Computed values

* Ga dangling bond (backed by three N) with Si in place of the Ga near the interface of SiO2 on the polar faces of Al0.25Ga0.75N, site in Al0.25Ga0.75N, distance to interface 1 = 0.6 Å, Al0.25Ga0.75N(0001) metal face next to SiO2: DFT (r2SCAN) (remark: one site in one model; shallow levels aren't counted; its depth differs with its charge) stable charge state at the VBM of Al0.25Ga0.75N 2 e, thermodynamically stable charge state at EF = E_CBM in Al0.25Ga0.75N 0.00 e
* gas-phase dissociation ZrCl4(py) → ZrCl4 + pyridine, py: pyridine: B2GP-PLYP-D3(BJ)//ωB97X-D3(BJ) (remark: not checked against measurements) bond dissociation energy at 0 K 1.07 eV
* second intermediate in the aqueous cleavage of the Si-N bond of Si(NH2)2(OH)-NHSiH3 (a cluster model of silicon nitride) by HO2⁻ (keeping its O-O bond), 3 further explicit waters, etchant at 1 mol/L, associative path; at this point: adduct: B3LYP-D4/C-PCM r(Si–N_leaving) 1.961 Å
* the Σ27 (552)[1-10] symmetric tilt grain boundary in CsCl-type RuAl: DFT (PBEsol) (remark: not checked against measurements) ideal work of separation 3.93 J/m²
* bare Cu(111), reaction [CH3S]* + HfCp(NMe2)3 → NMe2* + [CH3S]Hf(C5H5)(NMe2)2 (HfCp(NMe2)3 = (cyclopentadienyl)tris(dimethylamido)hafnium) at a full inhibitor layer of methanethiol (bound by MeSH → CH3S* + ½ H2; 6.1 per nm²), less one molecule per cell,, 1.48 nm² cell, gas at 10 Pa: transition-state theory on rev-vdW-DF2//r²SCAN+rVV10 (remark: not checked against measurements; with estimated vibrations) base-10 logarithm of the unimolecular rate constant from the adsorbed state in s⁻¹ at 250 °C -2.6
* a-In–Ga–Zn–O with cation ratio In:Ga:Zn = 1:3:6, O atom (bonded to 2 In and 2 Zn at 1.95 to 2.22 Å), quenched structure 4, no defects: r²SCAN with semicore states (remark: such values missed their lab check; a learned potential made the glass) NQCC C_Q for ¹⁷O 1.98 MHz
* rutile TiO2 [P42/mnm], Cu on Ti's site, charge +2, spin 5/2, about C1 symmetry, nucleus: Ti with 6 O at 1.82 to 2.13 Å, 3.19 Å from the atom with the most spin: r²SCAN on HSE06 geometries (remark: not checked against measurements; a lower, rearranged state exists) quadrupole coupling constant eQV_zz/h for titanium-47 18.6 MHz
* Si(100)-(2×1) with H-saturated dimers (1 H on each dimer Si), one impact of a neutral 50 eV Ar atom, incident along the normal, on a line that passes 1.92 Å from Si 1.2 Å below the top and 0.14 Å from Si 2.5 Å below the top, slab at 0 K, at the moment of the greatest force on the projectile: PBEsol on r²SCAN geometries (remark: not checked against measurements; one trajectory, not a mean) potential energy V (zero for the slab at rest with the projectile far away) 23.41 eV